DFT results

When cadmium-site nickel in ordered Mg0.75Cd0.25Te [P-43m, No. 215] (atomically ordered alloy) is calculated with HSE06 (remark: this method missed its lab check on levels), the PL band width W(300 K) for hole capture by the -1 state is 0.25 eV. We ran r²SCAN on HSE06 geometries on a vacancy–nitrogen defect pair (V(In)–N(O)) in bixbyite indium oxide (charge +1, spin 1/2, on the In site with 6 O at a mean 2.19 Å, about C1 symmetry, nucleus: In with 6 O at 2.14 to 2.25 Å, 3.0 Å from the atom with the most spin) (remark: this charge is never the stable one) and found that its ¹¹⁵In nuclear quadrupole coupling constant is 144 MHz and its spin density integrated over the atom's Voronoi cell is 0.010 electrons. We ran HSE06 ΔSCF on a Si atom (bonded to 1 F at 1.68 Å, 1 O at 1.69 Å, 2 Si at 2.47 to 2.61 Å and 1 Ge at 2.47 Å; bonded to the added F; 0.1 Å into the amorphous SiO2 from the Si0.75Ge0.25/SiO2 interface at the channel's upper face) at an O vacancy with added F (charge -1; 0.6 Å into the amorphous SiO2 from the Si0.75Ge0.25/SiO2 interface at the channel's upper face) in a stack of HfO2/SiO2 dielectric stack on the (001) surface of Si0.75Ge0.25 constrained in plane to the Si lattice constant (remark: atoms' shifts narrowly missed their lab check; one small model of the interface; the alloy is an ordered stand-in; the frozen core made Si's shifts 12% too large in test molecules) and found that its defect-induced shift in the Si 2p binding energy of the same atom is -0.63 eV. We ran BEEF-vdW on rev-vdW-DF2 geometries on an ordered monolayer of the carboxylic acid C5H10O2 (R-COOH → RCOO* + H*, R = butyl, H* on a surface anion) on bare rutile GeO2(110) (2.8 molecules per nm², 1 per cell) (remark: not checked against measurements; sensitive to the slab's thickness) and found that its grafting energy per molecule from the vapour onto the ungrafted surface (favourable when negative) is -1.85 eV. When an O atom (bonded to 2 In and 1 Ga; 2.71 Å from the defect) at an O vacancy holding one H (charge -1; as H on metal; the missing O was bonded to 4 In; nearest metals In at 2.1 Å, In at 2.2 Å, In at 2.3 Å, In at 2.4 Å and Ga at 2.7 Å) in amorphous ternary oxide containing indium and gallium in a mole ratio of 2 to 1 is calculated with r2SCAN (remark: such values missed their lab check; a learned potential made the glass; it may ionize in a larger cell; metals trap two of the electrons, and in HSE06 such forms are almost never as stable as charge +1), the ¹⁷O C_Q is 5.79 MHz and the EFG asymmetry parameter η is 0.64. When one O2 molecule on free-standing graphene with a six-atom pore (one ring) (at the physisorption minimum) is calculated with r²SCAN+rVV10 (remark: the molecule can also react with the sheet), the vertical distance from the center of mass (COM) to the sheet's midplane is 1.79 Å, the in-plane c.m. offset from the middle of the defect is 0.37 Å, the tilt of the molecule's axis away from the membrane normal is 74 deg, the net charge of the molecule from Bader analysis is -0.05 e, the d_min(O_mol–C_sheet) is 2.77 Å and the O-O internuclear distance in the molecule is 1.226 Å. When a Si dangling bond (Si_3≡Si•) with added F near the HfSiO4/Si(001) interface (at a depth of 0.6 Å in Si, measured from interface 2 between its lower (001) face and HfSiO4) is calculated with r2SCAN (remark: one site in one model; the site was built around H, so may be tight; a lower structure may be missing; not checked against measurements), the Eb(F) at constant q = 0 (vs. free F atom, Eb > 0 means bound) is 5.79 eV, the binding energy Eb with respect to a free F atom (EF at the Si VBM, Eb > 0 if bound) is 5.79 eV, the F detachment energy to a free atom (electron chemical potential at Si midgap, positive if bound) is 5.79 eV and the E_bind (isolated F atom reference, EF = E_CBM(Si), > 0 if bound) is 5.62 eV. When magnesium-site zinc in magnesium oxide (MgO) (charge +1, spin 1/2, about D2h symmetry, nucleus: O with 6 Mg at 2.08 to 2.12 Å, 3.0 Å from the atom with the most spin, mean of 4 alike) is calculated with DD-PBE0 on HSE06 geometries, the ¹⁷O isotropic hyperfine coupling constant is -0.64 MHz, the A_dip(¹⁷O) (A∥ = A_iso + 2A_dip) is -1.55 MHz, the ¹⁷O CQ is -0.33 MHz and the spin density integrated over the atom's Voronoi cell is 0.008 electrons.